Crystal & Space group & Case & Functional & Remark & Result \\
\hline
aqueous-phase B–O bond scission by H2O, assisted by H$_{3}$PO$_{4}$, in the BF$_{2}$–OSi(OH)$_{3}$ cluster model of borosilicate glass & - & 1 M etchant, 3 more waters treated explicitly, associative channel & ωB97M-V/C-PCM//B3LYP-D4 & this method missed its lab check & Gibbs free energy barrier at 25 °C (largest rise from the reactants or any preceding minimum, including off-path minima) 33.6 kJ mol⁻¹; base-10 logarithm of the per-bond Eyring rate in s⁻¹ at 25 °C and an etchant concentration of 1 mol L⁻¹ 6.9 \\
La,Ta-codoped polar orthorhombic HfO$_{2}$ (Pca2₁) with 3.12% La and 3.12% Ta on the cation sites & - & stress-free, one Hf$_{30}$LaTaO$_{64}$ SQS, homogeneous ferroelectric reversal along the tetragonal-mediated path & HSE06 on r2SCAN+rVV10 geometries & - & calculated energy band gap (at the transition state) 5.55 eV \\
gaseous W(iPr)F5 & - & name: pentafluoro(isopropyl)tungsten & r2SCAN-D4//ωB97X-D3(BJ) & not checked against measurements & vertical IP 10.20 eV; vertical electron affinity 1.75 eV; adiabatic electron affinity (AEA) 2.35 eV; VDE (anion) 2.86 eV \\
gaseous PCl2(OiPr) & - & name: dichloro(isopropoxy)phosphine & ωB97M-V//ωB97X-D3(BJ) & - & energy change on structural relaxation of the cation after vertical ionization -0.90 eV \\
hydrogen-passivated Si$_{0.5}$Ge$_{0.5}$(100)-2×1 surface (one H on each dimer atom) & - & O atom (in C2H5O2; bonded to C, and to Si of the surface) of reacted acetic acid (turned into C2H5O2 (with H from the slab, on Si)), surface concentration Γ = 0.82 nm⁻² & r2SCAN ΔSCF on r2SCAN+rVV10 geometries & not checked against measurements; one random arrangement of the alloy; other products may be lower & E$_{B}$(O 1s) − E$_{B}$(O 1s, O bonded to C in AcOH gas) -1.77 eV; initial-state O 1s chemical shift referenced to C-bonded O in the free AcOH molecule 0.77 eV; O 1s core-level shift minus its initial-state part, relative to O bonded to C in gas-phase AcOH -2.54 eV \\
the reaction AlH(N(CH3)3)* → Al(N(CH3)3)* + H* on Cu(111) & - & - & optB88-vdW//rev-vdW-DF2 & the same calculation in rev-vdW-DF2 missed its lab check & activation energy (E$_{a}$) relative to the adsorbed reactant state 0.39 eV \\
P at the Σ11 (332)[1-10] symmetric tilt grain boundary in bcc Mo & - & substituting on the most compressed Mo site, one solute atom per 0.93 nm² & r²SCAN & this method missed its lab check & energy change on moving the solute from a substitutional site in bulk Mo to the segregation site -0.81 eV \\
gas-phase reaction SnH3(NiPr2) → SnH4 + iPrN=CMe2 & - & - & ωB97M-V//PBE0-D3(BJ) & not checked against measurements & enthalpy of reaction at 298 K 51.2 kJ mol⁻¹; Gibbs free energy change of the reaction at 298 K and 1 bar 3 kJ mol⁻¹; Gibbs free energy change of the reaction at 500 K and 1 bar -30 kJ mol⁻¹; Gibbs free energy change of the reaction at 700 K and 1 bar -63 kJ mol⁻¹ \\
interstitial Rh atom in fluorinated silicate glass (SiOF) containing 7% F & - & defect charge +2, E$_{F}$ at mid-gap, mean over cells (lowest-energy site in each) & DD-PBE0 on r2SCAN geometries & not checked against measurements; the glass is a bond-switching model & incorporation energy relative to an isolated Rh atom 0.38 eV \\
Si–N bond cleavage in the silicon oxynitride cluster model Si(OSiH$_{3}$)$_{2}$(NH$_{2}$)-NHSiH$_{3}$ by F⁻ in aqueous solution & - & 1 M etchant, 3 more waters treated explicitly, associative channel & r2SCAN-D4/SMD//B3LYP-D4 & this method missed its lab check; ωB97M-V's Si-N barriers are far below those from measured etch rates & Gibbs energy of activation at 25 °C taken as the largest increase from the reactants or any preceding minimum 73.0 kJ mol⁻¹; base-10 logarithm of the per-bond Eyring rate in s⁻¹ at 25 °C and an etchant concentration of 1 mol L⁻¹ 0.0 \\
indium gallium oxide (amorphous, 1 In per 1 Ga) & - & Ga atom (bonded to 6 O; 3.30 Å from the defect) at an O vacancy holding two H (charge +2; as one H on metal and a hydroxyl; the missing O was bonded to 1 In and 2 Ga; nearest metals Ga at 1.6 Å, In at 2.1 Å, Ga at 2.7 Å, Ga at 3.0 Å and In at 3.2 Å) & HSE06 on r2SCAN geometries & such values missed their lab check; a learned potential made the glass & ⁷¹Ga quadrupolar coupling constant C_Q -13.9 MHz \\
clean (0001) surface of ruthenium & - & surface Ru atom (bonded to 9 Ru, and to O and Ru of the adsorbate; 0.1 Å above the adsorbate-free surface's top heavy atom; one of 2 alike) beside reacted RuO4 (split into O2Ru (on Ru) and 2 × O (on Ru)), surface concentration Γ = 0.99 nm⁻² & RPBE ΔSCF on r2SCAN+rVV10 geometries & its lab check passed, but had no case like this; other products may be lower & binding energy E$_{b}$ of the ruthenium 3d5/2 level with respect to the Fermi energy after calibration to one experimental line 280.09 eV; ruthenium 3d5/2 core-electron binding energy shift (ΔCEBE) from the same level in the substrate 0.10 eV \\
a-TiO$_{2}$ (4.1 OH/nm²) & - & reaction O-[C4H12NSi]* + MoCl5 → O-MoCl4* + [C4H12NSi]Cl* at a full inhibitor layer of bis(dimethylamino)dimethylsilane (bound by SiMe2(NMe2)2 + H* → SiC4H12N* + C2H7N; 2.0 per nm²), less one molecule per cell,, 1.46 nm² periodic slab, gas held at 10 Pa & transition-state theory on rev-vdW-DF2//r2SCAN+rVV10 & not checked against measurements; an unconfirmed saddle; one patch of a glass that a learned potential made; with estimated vibrations & log10 of the forward rate constant from the adsorbed state (s⁻¹) at 400 °C 0.8 \\
gas-phase dissociation SiMe2(vinyl)⁺ → SiMe2 + C2H3⁺ & - & - & ωB97M-V//ωB97X-D3(BJ) & not checked against measurements & fragmentation energy at 0 K 5.46 eV \\
monoclinic zirconium oxide & - & substitutional lithium impurity at the zirconium site (LiZr), spin-polarized, total moment 0 μB at charge state -1 and 1 μB at charge state -2 & HISS & one charge is never the lowest (negative U); this method missed its lab check & E(−1/−2) - E$_{VBM}$ 2.62 eV; E$_{CBM}$ - E(−1/−2) 3.52 eV \\
β-Si3N4(0001) with 6.0 OH and 6.0 NH per nm² & - & reaction Ru(PhEt)(Et-chd) → RuC8H12(H)* + C8H10* (addition of the surface's N-H to its Et-chd ligand and its Ru, with what it took from the surface in brackets, in which further bonds part too; Ru(PhEt)(Et-chd) = (1-ethyl-1,4-cyclohexadiene)(ethylbenzene)ruthenium), 1.50 nm² cell, gas at 10 Pa & transition-state theory on r2SCAN+rVV10 & this method missed its lab check on sticking probabilities; a higher saddle may lie on the way; a lower path may exist; a spin crossing wasn't calculated; the slab has a lower form; with estimated vibrations & log10 of the attempt frequency for reaction from the adsorbed state in s⁻¹ at 250 °C 12.1; log10 of the forward rate constant from the adsorbed state (s⁻¹) at 250 °C -11.5 \\
O interstitial in amorphous In-Ga-Zn-O (In:Ga:Zn = 1:3:6) & - & peroxo site, q = 0 geometry: d(O–Ga) = 1.88 Å, d(O–Zn) = 2.04 Å, d(O′–Ga) = 1.99 Å, d(O′–Zn) = 2.00 Å, E$_{F}$ = E$_{C}$, vs. ½O$_{2}$ & HSE06 & a learned potential made the glass; not checked against measurements, and a related check on crystals missed; one site in one model & formation energy of the defect in the 0 charge state 1.22 eV; formation energy of the defect in the -2 charge state -0.97 eV \\
amorphous SiO2 with 4.1 F per nm² & - & O atom (in Cl3MoO; bonded to Mo) of reacted MoOCl4 (split into Cl3MoO (on O) and Cl (on Si)), coverage 0.69 per nm² & HSE06 ΔSCF on r2SCAN+rVV10 geometries & not checked against measurements; one small patch, and a learned potential made the glass; the surface is metastable, as it has a lower form; other products may be lower & E$_{B}$(O 1s) − E$_{B}$(O 1s, O bonded to Mo in MoOCl$_{4}$ gas) -0.65 eV \\
near-interface Si dangling bond with two C and one N back-bonds at nitrided SiO$_{2}$ on 4H-SiC(11$\bar{2}$0) & - & 0.6 Å into the 4H-SiC from interface 2, total charge 0, reaction: Si-H + H′2 → Si-H′ + HH′ & r2SCAN+rVV10 & one path at one site in one model; the same calculation in HSE06 missed its lab check & energy barrier from the initial state to the transition state 2.04 eV; energy of the transition state relative to the final state 2.61 eV; E$_{FS}$ − E$_{IS}$ -0.57 eV \\
amorphous InGaZnO_x (In/Ga/Zn molar ratio 3/1/2) & - & O atom (bonded to 1 In, 1 Ga and 1 Zn; to 2 In and 1 Ga without the defect; 3.16 Å from the defect) at interstitial H (charge -1; as H on metal; nearest metals Ga at 1.6 Å, Zn at 2.1 Å, In at 3.1 Å, Zn at 3.2 Å and In at 3.3 Å) & HSE06 on r2SCAN geometries & such values missed their lab check; a learned potential made the glass; usually not the lowest form at this charge; includes a lasting rearrangement of the glass & C_Q(¹⁷O) -4.12 MHz \\
bare monoclinic HfO2(001) & - & surface O atom (bonded to 2 Hf, and to Mo of the adsorbate; 0.1 Å above the adsorbate-free surface's top heavy atom) beside intact adsorbed MoO2Cl2, coverage 0.95 per nm² & r2SCAN on r2SCAN+rVV10 geometries & the surface is metastable, as it has a lower form; partly dissociated, with a bond stretched by over 18%; at best metastable, as a reacted form is lower; a bond of the surface opens & atoms-in-molecules (AIM) charge on O in the ground state -1.19 e; net Bader charge of the core-ionized oxygen atom, core-hole charge included -0.76 e \\
the gas-phase dissociation MoCpH(CO)2 → MoCpH(CO) + CO & - & - & r2SCAN-D4//ωB97X-D3(BJ) & not checked against measurements; a ground state's spin is unsure & bond dissociation energy D_0 2.36 eV \\
MoSi2 & I4/mmm & free-standing 3.13 nm thick (001) film, 24 atomic layers, both faces Si-terminated and cut 1.29 Å above the next Mo layer & PBEsol on rescaled r2SCAN geometries & this method missed its lab check on elements' work functions & electron work function 4.50 eV \\
gaseous InMeCl2 & - & name: dichloro(methyl)indium & ωB97M-V//ωB97X-D3(BJ) & - & In-centred 5s character of the orbital holding the additional electron in the structurally relaxed anion 32 %; In-centred 5p character of the orbital holding the additional electron in the structurally relaxed anion 30 %; Cl-centred 3p character of the orbital holding the additional electron in the structurally relaxed anion 15 %; C-centred 2p character of the orbital holding the additional electron in the structurally relaxed anion 11 %; portion of the geometry-optimised anion's extra-electron orbital falling outside the shells occupied in the free atoms 8 %; r.m.s. radius of the attached electron's orbital in the geometry-optimised anion 2.1 Å \\
(O$_{2}$)_Se in free-standing monolayer 2H-WSe$_{2}$ & - & - & HSE06 & such values missed their lab check & E(0/−1) - E$_{VBM}$ 2.23 eV; E$_{CBM}$ - E(0/−1) -0.16 eV; ε(0/-1) vs. vacuum -3.24 eV \\
interstitial O in amorphous In-Zn-O with an In/Zn atomic ratio of 5/1 & - & site whose q = 0 relaxed structure is a peroxide, In–O distances 2.16 and 2.24 Å to one O and 2.16 and 2.28 Å to its partner, n-type limit with E$_{F}$ at the CBM, ½O$_{2}$ reservoir & HSE06 (relaxed in HSE06) & a learned potential made the glass; not checked against measurements, and a related check on crystals missed; one site in one model & formation energy of the defect in the 0 charge state 0.60 eV \\
elementary step H$_{2}$O* → OH* + H* on the Al termination of RuAl(100) at 20.5 nm⁻² O precoverage & - & supercell area of 1.07 nm² & harmonic transition-state theory on r2SCAN+rVV10//rev-vdW-DF2 & the same calculation in rev-vdW-DF2 missed its lab check on clean surfaces' barriers; the surface itself rearranges; the layer has a lower arrangement that the search missed; the barrier may be too high, as the path starts above the reactants' lowest state; the layer rearranges into a higher form than its reference, and a lower one may exist; may include a further rebuilding of the surface & log₁₀ of the forward rate constant k$_{f}$ (s⁻¹) at 200 °C -9.0; log₁₀ of the forward rate constant k$_{f}$ (s⁻¹) at 300 °C -5.1; log₁₀ of the forward rate constant k$_{f}$ (s⁻¹) at 400 °C -2.4 \\
fluorinated wurtzite ZnO(10-10), with 11.9 F per nm² & - & reaction Zn* + F* + C2H6(g) → Zn(C2H5)* + HF(g) at a top Zn atom (originally bonded to 4 F and 1 O), 1.34 nm² cell & HSE06-D3(BJ)//r2SCAN+rVV10 & not checked against measurements; the surface is metastable, as it has a lower form & ligand-uptake reaction energy 1.50 eV \\
amorphous InGaZnO4 & - & reaction Ga-O + H2 → Ga-H + H-O of one molecule with one Ga-O bond, at one 1.89 Å bond picked for a low transition state, with the attacked Ga bonded to 5 O, and the leaving O to 2 Ga and 1 Zn at angles of 96° and 149° to the bond & transition-state theory on r2SCAN+rVV10 & not checked against measurements; a learned potential made the glass; other bonds change too; reducing the cations instead may be far more favourable; includes the molecule's move from another atom, where it may react more easily; the attacked bond doesn't fully break; no tunnelling or back reaction & log₁₀ A (pre-exponential factor A in s⁻¹, with zero-point correction, 25 °C) 13.7; log₁₀ A (pre-exponential factor A in s⁻¹, with zero-point correction, 400 °C) 13.3; log₁₀ A (pre-exponential factor A in s⁻¹, with zero-point correction, 900 °C) 13.1 \\
the reaction CH2CO* → CH2C* + O* on Rh(111) & - & - & r2SCAN+rVV10//rev-vdW-DF2 & the same calculation in rev-vdW-DF2 missed its lab check; the slab's lower magnetic state isn't used & activation energy (E$_{a}$) relative to the adsorbed reactant state 1.40 eV; transition-state energy referenced to the vapour-phase reactant -0.68 eV \\
adsorbed S atom on NiAl(110) with mixed Al–Ni termination & - & lowest-energy site at a coverage of 1.4 S/nm² & RPBE on rescaled rev-vdW-DF2 geometries & the same calculation in rev-vdW-DF2 missed its lab check on pure metals & binding energy of S on the surface with respect to gaseous H$_{2}$S − H$_{2}$ (negative when exothermic) -1.25 eV \\
a-Al$_{2}$O$_{3}$ (7.2 OH/nm²) & - & reaction Mo(MeCp)(CO)2(NO) → Mo(MeCp)(CO)(NO)* + CO (Mo(MeCp)(CO)2(NO) = dicarbonyl(methylcyclopentadienyl)(nitrosyl)molybdenum) at a full inhibitor layer of acetic acid (bound by AcOH + OH* → C2H3O2* + H2O; 5.4 per nm²), less one molecule per cell,, 1.11 nm² periodic slab, gas held at 10 Pa & transition-state theory on optB88-vdW//r2SCAN+rVV10 & not checked against measurements; one patch of a glass that a learned potential made; the reference layer relaxed to a lower form; the slab has a lower form; with estimated vibrations & log10 of net reaction events per site per second at 150 °C, disregarding competing reactions -26.3; log10 of net reaction events per site per second at 250 °C, disregarding competing reactions -21.7; log10 of net reaction events per site per second at 350 °C, disregarding competing reactions -18.7 \\